| Compound | Space group | Case | Functional | Remark | Workfunction [eV] |
|---|---|---|---|---|---|
| hexagonal Ba-Pt compound BaPt | P63/mmc | (11-20) surface, slab thickness = 10.0 Å | HSE12 | doubtful | 2.15 |
| tetragonal Zr-Cu-Al compound Zr5Cu2Al | I4/mmm | (100) surface, slab thickness = 6.4 Å | DFT (PBEsol) | - | 3.77 |